francium platinum selenide (FrPt2Se3) (R-3m)
functional: r²SCAN with spin–orbit coupling
valence spin splitting: 0.00 meV
valence spin splitting coefficient α: 0.00 eV Å
conduction spin splitting: 0.00 meV
conduction spin splitting coefficient α: 0.00 eV Å

YRbGeSe3 (P2_1/m)
functional: r²SCAN with spin–orbit coupling
valence spin splitting: 0.00 meV
valence spin splitting coefficient α: 0.00 eV Å
conduction spin splitting: 0.00 meV
conduction spin splitting coefficient α: 0.00 eV Å

BaGeS3 (C2/m)
functional: r²SCAN with spin–orbit coupling
valence spin splitting: 0.00 meV
valence spin splitting coefficient α: 0.00 eV Å
conduction spin splitting: 0.00 meV
conduction spin splitting coefficient α: 0.00 eV Å

KSb2O4H2Te2 (R-3)
functional: r²SCAN with spin–orbit coupling
valence spin splitting: 0.00 meV
valence spin splitting coefficient α: 0.00 eV Å
conduction spin splitting: 0.00 meV
conduction spin splitting coefficient α: 0.00 eV Å

Na4Au2SbP (Amm2)
functional: r²SCAN with spin–orbit coupling
valence spin splitting: 0.00 meV
valence spin splitting coefficient α: 0.06 eV Å
conduction spin splitting: 14 meV
conduction spin splitting coefficient α: 0.52 eV Å

BaSrSbI (R3m)
functional: r²SCAN with spin–orbit coupling
valence spin splitting: 0.00 meV
conduction spin splitting: 0.00 meV
conduction spin splitting coefficient α: 0.12 eV Å

potassium tin fluoride (KSnF5) (C2/c)
functional: r²SCAN with spin–orbit coupling
valence spin splitting: 0.00 meV
valence spin splitting coefficient α: 0.00 eV Å
conduction spin splitting: 0.00 meV
conduction spin splitting coefficient α: 0.00 eV Å

GeF2 (Pnma)
functional: r²SCAN with spin–orbit coupling
valence spin splitting: 0.00 meV
valence spin splitting coefficient α: 0.00 eV Å
conduction spin splitting: 0.00 meV
conduction spin splitting coefficient α: 0.00 eV Å

thallium mercury scandium bromide (TlHgScBr6) (P312)
functional: r²SCAN with spin–orbit coupling
valence spin splitting: 79 meV
conduction spin splitting: 7 meV
conduction spin splitting coefficient α: 0.09 eV Å

Sr2SnO4 (Cmce)
functional: r²SCAN with spin–orbit coupling
valence spin splitting: 0.00 meV
valence spin splitting coefficient α: 0.00 eV Å
conduction spin splitting: 0.00 meV
conduction spin splitting coefficient α: 0.00 eV Å

CaSbO2I (Cmcm)
functional: r²SCAN with spin–orbit coupling
valence spin splitting: 0.00 meV
valence spin splitting coefficient α: 0.00 eV Å
conduction spin splitting: 0.00 meV
conduction spin splitting coefficient α: 0.00 eV Å

BaZrNb2O8 (P-3m1)
functional: r²SCAN with spin–orbit coupling
valence spin splitting: 0.00 meV
valence spin splitting coefficient α: 0.00 eV Å
conduction spin splitting: 0.00 meV
conduction spin splitting coefficient α: 0.00 eV Å

barium strontium calcium oxide (Ba3Sr2CaO6) (C2/m)
functional: r²SCAN with spin–orbit coupling
valence spin splitting: 0.00 meV
valence spin splitting coefficient α: 0.00 eV Å
conduction spin splitting: 0.00 meV
conduction spin splitting coefficient α: 0.00 eV Å

zinc oxide (ZnO) (P6_3mc)
functional: r²SCAN with spin–orbit coupling
valence spin splitting: 0.00 meV
conduction spin splitting: 0.00 meV

RhSF (P3m1)
functional: r²SCAN with spin–orbit coupling
valence spin splitting: 6 meV
valence spin splitting coefficient α: 0.10 eV Å
conduction spin splitting: 120 meV

magnesium vanadium oxide (Mg2V2O7) (C2/m)
functional: r²SCAN with spin–orbit coupling
valence spin splitting: 0.00 meV
valence spin splitting coefficient α: 0.00 eV Å
conduction spin splitting: 0.00 meV
conduction spin splitting coefficient α: 0.00 eV Å